First-principles data

tetragonal Ag9Zn2Ga [P4/mmm, tetragonal], In dopant on a Zn site, sublattice concentration 1/4 by r²SCAN-L => DOS near EF (about ±0.4 eV) 0.300 states/eV per atom
tetragonal La2Pt4Al3Sn [P-4m2, tetragonal], Zn dopant on an Al site (4-fold site), 16.7% Zn-doped by hybrid DFT (HSE06) => DOS near EF (about ±0.4 eV) 0.443 states/eV per atom
Nb6TaMo [Cmcm] by DFT (PBEsol) => DOS near EF (about ±0.4 eV) 1.223 states/eV per atom, mixing enthalpy with respect to I4/mmm Nb3Mo and I4/mmm Nb3Ta 1.711 meV per atom
orthorhombic NaPd3Ge2 [Imma, orthorhombic] by r²SCAN+SOC => DOS near EF (about ±0.4 eV) 0.241 states/eV per atom
hexagonal Zr4RuAlC2 [P-6m2, hexagonal], Ge dopant on a C site, sublattice concentration 1/8 by MS1 => DOS near EF (about ±0.4 eV) 0.535 states/eV per atom
cubic Nb4VMo3Cr16 [P-43m, cubic] by DFT (r2SCAN) => DOS near EF (about ±0.4 eV) 1.187 states/eV per atom, mixing enthalpy with respect to F-43m NbVCr4 and F-43m NbMoCr4 0.216 meV per atom
2H-TaSe2, Ru dopant on a Ta site, sublattice concentration 1/8 by TASK => DOS near EF (about ±0.4 eV) 0.353 states/eV per atom, near-EF spin polarization 3.00 %, net spin magnetic moment per cell 0.910 Bohr magnetons, highest spin moment of any atom 0.267 Bohr magnetons
tetragonal CaLa4Se5 [I4/m, tetragonal], neutral interstitial C atom, periodic cell with 30 atoms by GAM => DOS near EF (about ±0.4 eV) 1.030 states/eV per atom
rhombohedral V2CGe [R3m, rhombohedral], neutral C-site vacancy, periodic cell with 28 atoms by vdW-DF2 => DOS near EF (about ±0.4 eV) 0.657 states/eV per atom
orthorhombic Mg3ZrPt2 [Pmc21, orthorhombic] by HSE12s => DOS near EF (about ±0.4 eV) 0.432 states/eV per atom
trigonal In2AlN2As [P3m1, trigonal], neutral In-site vacancy (4-fold site), periodic cell with 24 atoms by HISS => DOS near EF (about ±0.4 eV) 0.301 states/eV per atom
trigonal ZrNb2WN4 [P3m1, trigonal], Ta dopant on a Nb site (site 1 of 2), sublattice concentration 1/8 by hybrid DFT (HSE06) => DOS near EF (about ±0.4 eV) 0.248 states/eV per atom
tetragonal Sc2HfIn [P4/mmm, tetragonal], Lu dopant on a Sc site, sublattice concentration 1/16 by DFT (PBEsol) => DOS near EF (about ±0.4 eV) 0.973 states/eV per atom
trigonal Li14MnCuO9 [P3, trigonal], neutral Li-site vacancy (site 4 of 6), periodic cell with 25 atoms by DFT (PBEsol) => DOS near EF (about ±0.4 eV) 0.341 states/eV per atom, highest spin moment of any atom 2.274 Bohr magnetons
TaNb4VC3 [P1] by r²SCAN+D3(BJ)-ATM => DOS near EF (about ±0.4 eV) 0.406 states/eV per atom
cubic PtBiSe [P213, cubic] by DFT (r2SCAN) => DOS near EF (about ±0.4 eV) 0.411 states/eV per atom
CrV2S4 [P-1], Co substituting for V, 1 in 8 by DFT (PBEsol) => DOS near EF (about ±0.4 eV) 0.613 states/eV per atom, near-EF spin polarization -1.94 %, net spin magnetic moment per cell 1.905 Bohr magnetons, highest spin moment of any atom 2.257 Bohr magnetons
monoclinic ZrTi2TaN4 [P2/m, monoclinic], vanadium dopant on a Ta site, sublattice concentration 1/4 by hybrid DFT (HSE06) => DOS near EF (about ±0.4 eV) 0.293 states/eV per atom, near-EF spin polarization -6.26 %, highest spin moment of any atom 2.010 Bohr magnetons
tetragonal MgCr5Se8 [I-4m2, tetragonal], Mo dopant on a Cr site (4-fold site), sublattice concentration 1/10 by DFT (r2SCAN) (remark: doubtful: the cells may differ in a second way, such as a distortion that only some of them made, so their differences needn't come from the stated change) => DOS near EF (about ±0.4 eV) 0.242 states/eV per atom
orthorhombic TaB [Cmcm, orthorhombic], Ag dopant on a Ta site, sublattice concentration 1/14 by LAK => DOS near EF (about ±0.4 eV) 0.230 states/eV per atom
cubic Laves phase TiCr2, La dopant on a Ti site, sublattice concentration 1/8 by DFT (PBEsol) => DOS near EF (about ±0.4 eV) 0.817 states/eV per atom
orthorhombic Y3GeTe2 [Immm, orthorhombic], neutral Te-site vacancy, periodic cell with 30 atoms by SOGGA => DOS near EF (about ±0.4 eV) 0.384 states/eV per atom
tetragonal MgZrGa6 [P4/mmm, tetragonal], neutral Mg on the Ga site (site 1 of 2), periodic cell with 32 atoms by hybrid DFT (HSE06) => DOS near EF (about ±0.4 eV) 0.308 states/eV per atom
tetragonal La8Ge5Bi [I-4, tetragonal], neutral Ge-site vacancy (site 1 of 2), periodic cell with 28 atoms by DFT (PBEsol) => DOS near EF (about ±0.4 eV) 0.832 states/eV per atom
tetragonal Nb5Te4 [I4/m, tetragonal], N dopant on a Te site, sublattice concentration 1/12 by DFT (PBEsol) => DOS near EF (about ±0.4 eV) 0.630 states/eV per atom
monoclinic Sc3Pd2Zn7 [C2/m, monoclinic], neutral Sc-site vacancy (15-fold site), periodic cell with 36 atoms by hybrid DFT (HSE06) => DOS near EF (about ±0.4 eV) 0.480 states/eV per atom
MgZrGa2 [P4/mmm] by DFT-LDA => DOS near EF (about ±0.4 eV) 0.333 states/eV per atom
trigonal Ca3Pd2In3Ge [P31m, trigonal], neutral native Ca interstitial, periodic cell with 27 atoms by DFT-LDA => DOS near EF (about ±0.4 eV) 0.430 states/eV per atom
MnFe4Pt4Ni [P4mm], Ru substituting for Fe (site 2 of 4), 25% Ru by MS-B86bl (remark: not the ground state) => DOS near EF (about ±0.4 eV) 0.831 states/eV per atom, near-EF spin polarization -31.80 %, net spin magnetic moment per cell 14.56 Bohr magnetons, highest spin moment of any atom 3.760 Bohr magnetons
tetragonal LaCo2SiP [I4mm, tetragonal] by DFT (PBEsol) => DOS near EF (about ±0.4 eV) 0.718 states/eV per atom, near-EF spin polarization 16.44 %, highest spin moment of any atom 0.566 Bohr magnetons
monoclinic Cu2InS3 [Cm, monoclinic] by hybrid DFT (HSE06) => DOS near EF (about ±0.4 eV) 0.410 states/eV per atom
trigonal Hf2TaNb3C6 [P-3m1, trigonal] by r²SCAN+SOC => DOS near EF (about ±0.4 eV) 0.295 states/eV per atom